compound; symmetry; system; functional; remark; workfunction [eV]; experiment
Hf3S4Te2; C2/m; sheet, 2 layers; SG4; -; 4.88; -
monoclinic ZrTi₃Nb₃ (0 0 1) surface; P2₁/m, monoclinic; t_film = 14.6 Å; HSE06 hybrid DFT; -; 3.17; -
cubic IrIn₂ (1 1 0) surface; Fm-3m, cubic; t_film = 6.7 Å; optB88-vdW; -; 4.62; -
tetragonal LuMn₂Ge₂ (1 0 0) surface; I4/mmm, tetragonal; t_film = 5.8 Å; r2SCAN meta-GGA; doubtful; 4.41; -
Pt5Ni; -; (010) film, about 12 Å thick, with Cu for the outermost Pt; r2SCAN meta-GGA; doubtful; 4.37; -
tetragonal Zr₄RhGe (1 0 0) surface; I422, tetragonal; t_film = 9.8 Å; HSE06 hybrid DFT; -; 3.11; -
tetragonal Ta₄NbC₅ (0 0 1) surface; I4/m, tetragonal; t_film = 6.7 Å; r2SCAN meta-GGA; -; 3.48; -
monoclinic ZrSnSe₄; P2/m, monoclinic; atomically thin sheet, 1L; r2SCAN+rVV10; doubtful; 6.17; -
tetragonal Ru₂PtNiAl₄ (1 1 0) surface; P4/mmm, tetragonal; t_film = 6.4 Å; r2SCAN meta-GGA; -; 4.85; -
tetragonal Sc₂Ti₂Ge₂N (1 0 0) surface; I4/mmm, tetragonal; t_film = 10.0 Å; DFT (PBEsol); -; 3.70; -
hexagonal V₄SnC₂Se (11-20) surface; P-6m2, hexagonal; t_film = 4.6 Å; HISS; -; 4.24; -
rhombohedral MnFe (11-20) surface; R-3m, rhombohedral; t_film = 6.1 Å; DFT (PBEsol); doubtful; 4.14; -
tetragonal YCuBC (1 0 0) surface; P4/nmm, tetragonal; t_film = 7.1 Å; DFT (PBEsol); -; 3.56; -
cubic Co (1 1 1) surface; Fm-3m, cubic; t_film = 14.0 Å; DFT (PBEsol); -; 5.17; Co (fcc, Fm-3m): work function = 5 eV
tetragonal Mg₅Zr₄ (1 0 1) surface; I4/mmm, tetragonal; t_film = 7.6 Å; r2SCAN+SOC; -; 3.65; -
rhombohedral Ta₆Zn₇ (10-11) surface; R-3m, rhombohedral; t_film = 12.8 Å; DFT (PBEsol); -; 4.14; -
monoclinic Rh₂In₅ (1 1 0) surface; C2/m, monoclinic; t_film = 11.1 Å; r2SCAN meta-GGA; -; 4.22; -
ScZrPtPd; F-43m; (110) surface, 9.3 Å film; r2SCAN meta-GGA; -; 3.65; -
orthorhombic SrCaAuZn (0 1 0) surface; Amm2, orthorhombic; t_film = 6.5 Å; r2SCAN meta-GGA; -; 3.15; -
tetragonal VHfTaC₃ (1 0 0) surface; I4mm, tetragonal; t_film = 9.4 Å; HISS+SOC; -; 3.87; -
rhombohedral Co₃Ga₂Al₂ (0001) surface; R-3m, rhombohedral; t_film = 6.4 Å; DFT (PBEsol); -; 4.70; -
ZrPd4Al3; R-3m; (10-10) surface, 6.3 Å film; HSEsol; -; 3.95; -
trigonal Au₇In₆Sb₂ (0001) surface; P-3m1, trigonal; t_film = 18.7 Å; r2SCAN+SOC; -; 3.99; -
cubic Ba₃Pd₄Zn₄ (0 0 1) surface; I-43m, cubic; t_film = 7.9 Å; optB88-vdW; -; 3.93; -